First-principles data

[WC] PdAu₂Ag₅ (Pbam), neutral gold-site vacancy (V_Au), 32-atom supercell, elemental reference states (remark: doubtful: it includes the strain energy of another functional's geometry): defect formation energy = 1.48 eV
[HSE] Pt₅AlSi (P4/mmm), neutral platinum-site vacancy (V_Pt) (12-fold site), 28-atom supercell, elemental reference states (remark: doubtful: it includes the strain energy of another functional's geometry): defect formation energy = 1.45 eV
[PET-OMat-S (machine-learned potential)] RbCuCl₃ (I4/mmm), neutral chlorine-site vacancy (V_Cl) (6-fold site), 40-atom supercell, elemental reference states: defect formation energy = 0.86 eV
[r²SCAN] CuGe (P6₃/mmc), neutral copper-site vacancy (V_Cu), germanium-rich, 32 atoms/cell: defect formation energy = 0.93 eV
[PET-MAD-S 1.6 (machine-learned potential)] Pt3SSe3Te2 (Cm), neutral Pt vacancy (next to 5 Se and 1 Te), 27-atom cell, from the pure elements (remark: doubtful: it includes the strain energy of another functional's geometry): defect formation energy = 2.29 eV
[MACE-MPA-0 (machine-learned potential)] Ga₂AlB₂As₅ (R3m), neutral gallium-site vacancy (V_Ga) (site 1 of 2), 30-atom supercell, elemental reference states: defect formation energy = 1.45 eV
[r2SCAN+SOC] Ag₂CuSn (P4/mmm), neutral copper-on-tin antisite (Cu_Sn), 32-atom supercell, elemental reference states (remark: doubtful): defect formation energy = 0.13 eV
[PET-OMat-S (machine-learned potential)] MnGa₂S₂Se₂ (P1), neutral sulfur interstitial (Sᵢ), 35-atom supercell, elemental reference states: defect formation energy = 1.39 eV